{"compound": "Ba2CuO2F2", "space_group": "I4/mmm", "method": "HSE06", "bulk modulus [GPa]": 84}
{"compound": "K2CdSnS4", "space_group": "I-42m", "method": "PET-MAD-S 1.6 (machine-learned potential)", "bulk modulus [GPa]": 27}
{"compound": "SnSi5C6", "space_group": "P3m1", "method": "r2SCAN", "bulk modulus [GPa]": 206}
{"compound": "LaScO2", "space_group": "R-3m", "method": "PBEsol", "bulk modulus [GPa]": 107}
{"compound": "Sc4Au4CuAg3", "space_group": "I4mm", "method": "PET-MAD-S 1.6 (machine-learned potential)", "bulk modulus [GPa]": 103}
{"compound": "NaLiZnPbSe4", "space_group": "Pc", "method": "PET-OMat-S (machine-learned potential)", "bulk modulus [GPa]": 27}
{"compound": "ScAl4Sb2P3", "space_group": "P1", "method": "PBEsol", "bulk modulus [GPa]": 64}
{"compound": "Zr2NiAl", "space_group": "Pmm2", "method": "PBEsol", "bulk modulus [GPa]": 110}
{"compound": "Ta3NbCN3", "space_group": "Pm", "method": "PBEsol", "bulk modulus [GPa]": 341}
{"compound": "GaAl3As2PSb", "space_group": "Pm", "method": "MACE-MPA-0 (machine-learned potential)", "bulk modulus [GPa]": 70}
{"compound": "BaCaAuBi", "space_group": "F-43m", "method": "PET-OMAD-S (machine-learned potential)", "bulk modulus [GPa]": 39}
{"compound": "GaAl4Sb5", "space_group": "R3m", "method": "PET-OMAD-S+D3(BJ) (machine-learned potential)", "bulk modulus [GPa]": 56}